RuEuO4 (Pbcn) | r²SCAN | energy of formation: -2.0 eV/atom
Tl2AuSbBr6 (P1) | r2SCAN+rVV10 | mean Bader charge (Tl): 0.71 e | mean Bader charge (Au): 0.17 e | mean Bader charge (Sb): 1.40 e | mean Bader charge (Br): -0.50 e
YCe3Rb4S8 (R-3m) | r2SCAN+rVV10 | energy of formation: -2.1 eV/atom
CrNbGe (P-62m) | r²SCAN | magnetisation: 0.59 T | spin polarisation at Fermi level: 69 %
RuFe2Ta3 (P4/mmm) | r²SCAN | log moment slope with log volume: 2.13 | hydrostatic bulk modulus: 232 GPa
C14H26N2O12Zn (P-1) | HSE | calculated band gap: 4.2 eV
Ni3BaSb2 (C2/m) | r²SCAN | colour CIELAB (L*): 69 | colour CIELAB (a*): 3 | colour CIELAB (b*): 6 | colour CIELAB (C*): 6
Mg4SnSe6 (Cc) | r2SCAN + SOC | valence spin splitting: 15 meV | valence spin splitting coefficient α: 0.37 eV Å | conduction spin splitting: 0.00 meV | conduction spin splitting coefficient α: 0.09 eV Å
Sc8CTe4S3 (R-3m) | r²SCAN | resistivity times mean free path along worst axis: 90.4 ×10⁻¹⁶ Ω m²
Ta3Nb3Sn2 (R32) | r²SCAN | energy of formation: -0.2 eV/atom
Cu2LaCa2Ge2 (R-3m) | r2SCAN+rVV10 | shear modulus: 22.0 GPa | Young's modulus: 55.6 GPa | Poisson ratio: 0.26 | density: 4.62 g/cm³ | hydrostatic bulk modulus: 35.6 GPa | universal anisotropy index: 1.8
Sn4Ba5 (C2/m) | r²SCAN | electrons per atom (filled shells, Ba 5p): 6.0 | band centre from the Fermi level (filled shells, Ba 5p): -14.40 eV | electrons per atom (filled shells, Sn 5s): 1.6 | band centre from the Fermi level (filled shells, Sn 5s): -6.96 eV | electrons per atom (filled shells, Sn 5p): 3.8 | band centre from the Fermi level (filled shells, Sn 5p): -1.62 eV
Ba2Ge3Si (Fmmm) | r²SCAN | energy of formation: -0.5 eV/atom
tetragonal perovskite SnSrO3 | r²SCAN | r2SCAN gap without the coupling: 2.55 eV; vs observed: SnSrO3 (Pnma): band gap = 4.0 eV (approximate value)
In5TlSe8 (C2/m) | r2SCAN+rVV10 | energy above hull: 1 meV/atom | cohesive energy: 3.33 eV/atom | density: 6.22 g/cm³ | formation energy with spin-orbit coupling: -0.658 eV/atom
Zn2CuSc2 (C2/m) | r²SCAN | electrons per atom (filled shells, Sc 3d): 2.0 | band centre from the Fermi level (filled shells, Sc 3d): -1.58 eV | electrons per atom (filled shells, Cu 3d): 9.7 | band centre from the Fermi level (filled shells, Cu 3d): -3.51 eV | electrons per atom (filled shells, Zn 3d): 9.9 | band centre from the Fermi level (filled shells, Zn 3d): -7.37 eV
Sr3Mn2GaO9 (P-3m1) | r2SCAN+U | field gradient Vzz (Mn): -0.08 ×10²¹ V/m² | field gradient's asymmetry (Mn): 0.00 | quadrupole coupling size (Mn): 0.600 MHz | highest NQR line (Mn): 0.180 MHz | field gradient Vzz (Ga): -0.06 ×10²¹ V/m² | field gradient's asymmetry (Ga): 0.00
C17H14N2O (P-1) | r2SCAN+rVV10 | mean electron mass: 5.00 m_e
fcc Sn | r²SCAN | mean interband ε2 from 800 to 2500 nm: 26
TiZrAs2 (P63mc) | r²SCAN (remark: metallic, and in good metals electrons carry most of the heat) | bulk over shear modulus: 1.67 | longitudinal sound speed: 5.97 km/s | transverse sound speed: 3.44 km/s | mean sound speed: 3.82 km/s | Debye temperature: 428 K | minimum lattice thermal conductivity: 1.0 W/(m K)
PtCoMnNb (Pmmm) | r²SCAN | mean Bader charge (Nb): 1.19 e | mean Bader charge (Mn): 0.48 e | mean Bader charge (Co): -0.26 e | mean Bader charge (Pt): -1.41 e
Zn2AuPd6 (P42/mnm) | r²SCAN | interband ε2 (3 eV): 11 | interband ε2 (5 eV): 5.5
NbCs2Br2Cl4 (I4/mmm) | HSE | sizes of the largest moments within atomic spheres (Nb): 0.64 μB
CdCs2I2Cl2 (I4/mmm) | r2SCAN+rVV10 | energy above hull: 0.0 meV/atom | cohesive energy: 2.90 eV/atom | density: 4.40 g/cm³ | formation energy with spin-orbit coupling: -1.692 eV/atom